DFT results

Formula  Symmetry  Functional  Result
cubic CrRh$_{3}$  Pm$\bar{3}$m  rVV10+SOC  density of states within about 0.2 eV of the Fermi level 0.981 states/eV per atom; largest spin moment on one atom 1.800 μB; largest orbital moment on one atom, in size 0.022 μB
rhombohedral La$_{2}$Rh  R$\bar{3}$m  DFT-HSE06  density of states within about 0.2 eV of the Fermi level 0.894 states/eV per atom; mean Fermi velocity 3.742 10⁵ m/s; shear modulus (Hill average) 13.86 GPa; Young's modulus (Hill average) 35.73 GPa; elastic constant C11 64.13 GPa; elastic constant C12 27.57 GPa